* interstitial N in the Rh(100) subsurface, the most weakly bound atom of an adsorbed layer of 10.4 N atoms/nm² (6 per cell), with the others left on the surface, most stable site 2.15 to 4.3 Å deep: BEEF-vdW on rescaled rev-vdW-DF2 geometries (remark: the same calculation in rev-vdW-DF2 missed its lab check on pure metals; reference state: metastable, as a structure with two adatoms bonded lies lower) energy relative to N on the surface 0.36 eV
* interstitial N in the Ru(10-11) subsurface, the most weakly bound atom of an adsorbed layer of 10.6 N atoms/nm² (7 per cell), with the others left on the surface, most stable site 2.15 to 4.3 Å deep: r²SCAN+rVV10 on rescaled rev-vdW-DF2 geometries (remark: the same calculation in rev-vdW-DF2 missed its lab check on pure metals; reference state: metastable, as a structure with two adatoms bonded lies lower) energy relative to N on the surface 0.92 eV
* Al-terminated Al3Ti(110) with subsurface interstitial N, the most weakly bound atom of an adsorbed layer of 10.0 N atoms/nm² (7 per cell), with the others left on the surface, most stable site 2.15 to 5 Å deep: rev-vdW-DF2 (remark: this method missed its lab check on pure metals; the layer reconstructs the surface, and other reconstructions may be lower; a whole plane shifted sideways, so it may depend on the slab's size; reference state: metastable, as a structure with a displaced host atom lies over 1 eV lower) energy relative to N on the surface -0.16 eV
* subsurface interstitial N in stepped Mo(321), the most weakly bound atom of an adsorbed layer of 10.8 N atoms/nm² (6 per cell), with the others left on the surface, most stable site 2.15 to 4.3 Å deep: BEEF-vdW on rescaled rev-vdW-DF2 geometries (remark: the same calculation in rev-vdW-DF2 missed its lab check on pure metals; a whole plane shifted sideways, so it may depend on the slab's size) energy relative to N on the surface 1.25 eV
* N incorporated interstitially just under the mixed Al–Ni termination of NiAl(110), the most weakly bound atom of an adsorbed layer of 5.7 N atoms/nm² (4 per cell), with the others left on the surface, most stable site up to 2.15 Å deep: RPBE on rescaled rev-vdW-DF2 geometries (remark: the same calculation in rev-vdW-DF2 missed its lab check on pure metals) energy relative to N on the surface 0.60 eV
* subsurface interstitial N under the Si-terminated TaSi2(10-12) surface, the most weakly bound atom of an adsorbed layer of 4.9 N atoms/nm² (5 per cell), with the others left on the surface, most stable site 2.15 to 4.3 Å deep: rev-vdW-DF2 (remark: this method missed its lab check on pure metals) energy relative to N on the surface 1.73 eV
* subsurface interstitial N under the Si-terminated PtSi(011) surface, axes b < a < c, 1.3 N atoms/nm², most stable site 2.37 to 4.73 Å deep: RPBE on rescaled rev-vdW-DF2 geometries (remark: the same calculation in rev-vdW-DF2 missed its lab check on pure metals; reference state: metastable, as a structure with a displaced host atom lies lower) energy relative to N on the surface 0.28 eV
* Si-terminated NiSi2(111) with subsurface interstitial N, the most weakly bound atom of an adsorbed layer of 5.9 N atoms/nm² (3 per cell), with the others left on the surface, most stable site up to 2.58 Å deep: rev-vdW-DF2 (remark: this method missed its lab check on pure metals; the layer reconstructs the surface, and other reconstructions may be lower) energy relative to N on the surface -0.01 eV
* MnP-type RhSi(011), Si termination, with N in a subsurface interstitial site, axes b < a < c, the most weakly bound atom of an adsorbed layer of 5.1 N atoms/nm² (4 per cell), with the others left on the surface, most stable site up to 2.15 Å deep: RPBE on rescaled rev-vdW-DF2 geometries (remark: the same calculation in rev-vdW-DF2 missed its lab check on pure metals; reference state: metastable, as a structure with another adatom moved lies lower) energy relative to N on the surface 0.68 eV